Calculated properties

According to DFT (r2SCAN), LiAg2ZnCl6 (P1) has a mean Bader atomic volume of lithium of 3.9 Å3, a mean Bader atomic volume of silver of 18.4 Å3, a mean Bader atomic volume of zinc of 12.4 Å3 and a mean Bader atomic volume of chlorine of 29.1 Å3. According to r2SCAN+U, CsCaTiF6 (cesium calcium titanium fluoride) (C2/m) has a mean Bader atomic volume of cesium of 41.6 Å3, a mean Bader atomic volume of calcium of 11.7 Å3, a mean Bader atomic volume of titanium of 7.9 Å3 and a mean Bader atomic volume of fluorine of 17.1 Å3.